Simulation summary

| Formula | Space group | Case | Theory | Remark | A$_{iso}$(¹¹⁵In) [MHz] | ¹¹⁵In dipolar hyperfine coupling T (A∥ = A$_{iso}$ + 2T) [MHz] |
|---|---|---|---|---|---|---|
| bixbyite In2O3 | Ia-3 | Cr on In's site, charge 0, spin 3/2, on the In site with 6 O at a mean 2.18 Å, about S6 symmetry, nucleus: In with 6 O at 2.13 to 2.24 Å, 3.81 Å from the atom with the most spin, mean of 6 alike | HSE06 hybrid DFT | the isotropic part lacks core polarization | 10.5 | 0.48 |